Calculated properties

DFT-HSE06 gives monoclinic ordered Cd0.25Hg0.25Zn0.5Te0.75Se0.25 in #6 (remark: doubtful: it includes the strain energy of another functional's geometry) a mixing enthalpy with respect to Pm CdHgZn2Te4 and Pm CdHgZn2Se4 of -2.654 meV/atom.
DFT-HSE06 gives monoclinic ordered Cd0.25Hg0.25Zn0.5Te0.5Se0.5 in #6 (remark: doubtful: it includes the strain energy of another functional's geometry) a mixing enthalpy with respect to Pm CdHgZn2Te4 and Pm CdHgZn2Se4 of 12.70 meV/atom.
HSE12 gives monoclinic ordered Cd0.25Hg0.25Zn0.5Te0.25Se0.75 in #6 (remark: doubtful: it includes the strain energy of another functional's geometry) a mixing enthalpy with respect to Pm CdHgZn2Te4 and Pm CdHgZn2Se4 of 22.89 meV/atom.